| crystal | system | functional | remark | total energy minus the energies of bulk rutile (P42/mnm) and isolated HCl at 0 K [meV per cation] | ΔE_bulk of the parent crystal vs. rutile (P42/mnm) [meV per cation] |
|---|---|---|---|---|---|
| freestanding anatase (I41/amd) TiO2 (112) slab with 6 cation layers | with 1 HCl taken up on each face per 29 Å² cell | one-shot HSE06 on r2SCAN+rVV10 orbitals and geometries | not checked against measurements; these methods wrongly put other TiO2 phases below rutile | 5.0 | -90.5 |